Calculated properties

Crystal & System & Functional & Remark & H dissociation energy to interstitial H 5.4 Å into a-HfO$_{2}$, E$_{F}$ at mid-gap of a-In$_{2}$O$_{3}$ [eV] \\
\hline
an O vacancy with added H near the interface of amorphous HfO2 on amorphous In2O3 & 0.0 Å into the amorphous HfO2 from interface 1 & DFT (r2SCAN) & one site in one model; a lower structure may be missing; the passivant doesn't stay bonded at the defect; binding against interstitial H probably comes from the glass's unlike sites, not an attraction; includes a wider rearrangement of the stack; its depth differs with its charge; not checked against measurements & 0.46 \\